PBE+D3(BJ) gives HfSSe (R3m) (-2.4% uniaxial strain parallel to [1$\bar{1}$00]) (remark: doubtful: the gap is so narrow that the bands may be crossed or inverted) a calculated smallest direct gap of 0.970 eV.